r2SCAN run on a-InGaZnO4 (cooling rate 3 K/ps), In atom (bonded to 6 O at 2.07 to 2.30 Å), undefected host, quenched structure no. 7 (remark: such values missed their lab check, which had only other elements; a learned potential made the glass) finished: ¹¹⁵In quadrupolar coupling constant C_Q = -152 MHz, asymmetry ηQ of the quadrupole coupling tensor = 0.46